{"compound": "CsCaH3", "space_group": "R-3m", "system": "neutral H vacancy, under -1% of biaxial strain in the (111) plane (on the ordered crystal's own axes), 45-atom cell, from the pure elements", "method": "GGA-PBE", "remark": "doubtful: it includes the strain energy of another functional's geometry", "E_f [eV]": 1.25}
{"compound": "boron arsenide", "space_group": "P6₃/mmc", "system": "two-dimensional crystal, 4 layers", "method": "r2SCAN meta-GGA", "ionization potential [eV]": 5.19}
{"compound": "YAgO₂", "space_group": "P6₃/mmc", "system": "Cd_Ag, under +1.2% of biaxial strain in the (0001) plane (on the ordered crystal's own axes), 1 in 8", "method": "GGA-PBE", "substitution energy E_sub [eV]": 0.52}
{"compound": "Hg₃SI", "space_group": "Pm-3m", "method": "r2SCAN meta-GGA", "atomic volume [A^3/atom]": 30.2}
{"compound": "eta-Hf₃N₂(11-20) surface", "system": "6.4 Å film", "method": "rev-vdW-DF2", "DOS within ~0.2 eV of E_F [states/eV per atom]": 0.704}
{"compound": "Cd3Zn3S5Se", "space_group": "P3m1", "system": "neutral Zn vacancy (site 3 of 3), 36-atom cell", "method": "DFT-LDA", "remark": "doubtful: the moment doesn't fit the electron count, so bands are partly filled on this k-mesh", "net μ_spin per cell [Bohr magnetons]": 1.548, "maximum local spin moment [Bohr magnetons]": 0.259}
{"compound": "HfSeTe", "system": "Vac_Te⁰ in a sheet, under +4.8% of biaxial strain in its plane, 36-atom cell", "method": "WC", "work function Φ [eV]": 4.69}
{"compound": "Ge4Si3", "space_group": "Cm", "system": "neutral Si vacancy (site 5 of 6), 42-atom cell", "method": "DFT-LDA", "calculated energy gap between occupied and unoccupied states [eV]": 0.000}